Compound & System & Method & Remark & Result \\
\hline
amorphous Si3N4 with 4.3 NH2 and 4.3 NH per nm² & Mo(CO)6 adsorbed on a full inhibitor layer of 2,2,6,6-tetramethyl-3,5-heptanedione (enol) (bound by Hthd + NH2* → C11H19O2* + NH3; 1.7 per nm²), less one molecule per cell,, 1.16 nm² cell, gas at 10 Pa & transition-state theory on rev-vdW-DF2//r2SCAN+rVV10 & not checked against measurements; one patch of a glass that a learned potential made; the reference layer relaxed to a lower form; the slab has a lower form; with estimated vibrations & common logarithm of the fraction of sites occupied by the intact molecule at equilibrium at 250 °C, disregarding reactions -8.4 \\
dried a-SiO$_{2}$ substrate with strained Si exposed at the surface and free OH at 1.4 groups/nm² & SiH3Cl adsorbed, 1.45 nm² cell, gas at 10 Pa & transition-state theory on r2SCAN+rVV10 & not checked against measurements; one patch of a glass that a learned potential made; the slab has a lower form & common logarithm of the fraction of sites occupied by the intact molecule at equilibrium at 250 °C, disregarding reactions -7.7 \\
bare Ru(0001) slab & (benzene)(1,3-cyclohexadiene)ruthenium adsorbed on a full inhibitor layer of acetylacetone (enol) (bound by Hacac → C5H7O2* + ½ H2; 2.5 per nm²), 1.57 nm² cell, gas at 10 Pa & transition-state theory on r2SCAN+rVV10 & not checked against measurements; with estimated vibrations & common logarithm of the fraction of sites occupied by the intact molecule at equilibrium at 250 °C, disregarding reactions -6.3 \\
Mo(110), with half a layer of O in threefold hollows (2×1) & (dimethylamino)trimethylsilane adsorbed, 1.12 nm² cell, gas at 10 Pa & transition-state theory on r2SCAN+rVV10 & not checked against measurements & common logarithm of the fraction of sites occupied by the intact molecule at equilibrium at 250 °C, disregarding reactions -6.9 \\
bare W(110) slab & tricarbonyl(trimethylenemethane)ruthenium adsorbed on a full inhibitor layer of butanal (bound by butanal → C4H7O* + ½ H2; 4.0 per nm²), less one molecule per cell,, 1.48 nm² cell, gas at 10 Pa & transition-state theory on rev-vdW-DF2//r2SCAN+rVV10 & not checked against measurements; it binds more strongly between the inhibitors; with estimated vibrations & common logarithm of the fraction of sites occupied by the intact molecule at equilibrium at 250 °C, disregarding reactions -7.7 \\
amorphous HfO2 with 6.7 OH per nm² & (cyclopentadienyl)trimethoxohafnium adsorbed on a full inhibitor layer of bis(dimethylamino)dimethylsilane (bound by SiMe2(NMe2)2 + H* → SiC4H12N* + C2H7N; 1.7 per nm²), 1.19 nm² cell, gas at 10 Pa & transition-state theory on optB88-vdW//r2SCAN+rVV10 & not checked against measurements; one patch of a glass that a learned potential made; with estimated vibrations & common logarithm of the fraction of sites occupied by the intact molecule at equilibrium at 250 °C, disregarding reactions -5.5 \\
amorphous Al$_{2}$O$_{3}$ with 7.2 OH/nm² & MoO2Cl2 adsorbed on a full inhibitor layer of ethanethiol (bound by EtSH + OH* → C2H5S* + H2O; 4.5 per nm²), 1.11 nm² cell, gas at 10 Pa & transition-state theory on optB88-vdW//r2SCAN+rVV10 & not checked against measurements; one patch of a glass that a learned potential made; the slab has a lower form; with estimated vibrations & common logarithm of the fraction of sites occupied by the intact molecule at equilibrium at 400 °C, disregarding reactions -7.7 \\
bare (100) face of TiN & MoO2Br2 adsorbed on a full inhibitor layer of bis(dimethylamino)dimethylsilane (bound by SiMe2(NMe2)2 → SiC4H12N* + C2H6N*; 1.1 per nm²), 1.78 nm² cell, gas at 10 Pa & transition-state theory on r2SCAN+rVV10 & not checked against measurements; with estimated vibrations & common logarithm of the fraction of sites occupied by the intact molecule at equilibrium at 400 °C, disregarding reactions 0.0 \\
bare Cu(111) slab & RuO4 adsorbed on a full inhibitor layer of iodoethane (bound by EtI → C2H5* + I*; 2.7 per nm²), 1.48 nm² cell, gas at 10 Pa & transition-state theory on r2SCAN+rVV10 & not checked against measurements; with estimated vibrations & common logarithm of the fraction of sites occupied by the intact molecule at equilibrium at 250 °C, disregarding reactions 0.0 \\